DFT results

| formula | system | method | remark | result |
|---|---|---|---|---|
| substrate-free Hf0.5Zr0.5O2 film with a thickness of 4 cation layers, cut parallel to the (101) plane of the polar Pca21 crystal | polar axis: c, ordering: alternate Hf and Zr planes, cell area: 37 Å², adsorbed per face: 3 H2O/cell, positive-to-negative face transfer: 1 H⁺/cell | r2SCAN+rVV10 | not checked against measurements | effective coordination number in cation layer 1 (counted from the polarization's positive face) 6.1; effective coordination number in cation layer 2 (counted from the polarization's positive face) 7.2; effective coordination number in cation layer 3 (counted from the polarization's positive face) 6.9; effective coordination number in cation layer 4 (counted from the polarization's positive face) 6.5 |
| unsupported 8-cation-layer HfO2 (001) slab cleaved from the tetragonal P42/nmc phase | indices defined for lattice constants 3.6, 3.6, 5.2 Å, nothing adsorbed | r2SCAN+rVV10 | not checked against measurements | effective coordination number in cation layer 1 (counted from the surface, mean of both faces) 4.6; effective coordination number in cation layer 2 (counted from the surface, mean of both faces) 5.9; effective coordination number in cation layer 3 (counted from the surface, mean of both faces) 6.4; effective coordination number in cation layer 4 (counted from the surface, mean of both faces) 6.5 |
| unsupported 8-cation-layer ZrO2 (100) slab cleaved from the tetragonal P42/nmc phase | indexed with a = 3.6 Å, b = 3.6 Å, c = 5.2 Å, O adatoms in a peroxo configuration, 3 per 37 Å² cell on each face | r2SCAN+rVV10 | not checked against measurements; it may have no barrier to the lower form; only metastable | effective coordination number in cation layer 1 (counted from the surface, mean of both faces) 7.1; effective coordination number in cation layer 2 (counted from the surface, mean of both faces) 7.3; effective coordination number in cation layer 3 (counted from the surface, mean of both faces) 6.8; effective coordination number in cation layer 4 (counted from the surface, mean of both faces) 6.8 |
| freestanding anatase (I41/amd) TiO2 (100) slab with 8 cation layers | 2×1 supercell, 7 HF adsorbed on each surface per 72 Å² cell | r2SCAN+rVV10 | not checked against measurements | effective coordination number in cation layer 1 (counted from the surface, mean of both faces) 5.6; effective coordination number in cation layer 2 (counted from the surface, mean of both faces) 5.9; effective coordination number in cation layer 3 (counted from the surface, mean of both faces) 5.9; effective coordination number in cation layer 4 (counted from the surface, mean of both faces) 6.0 |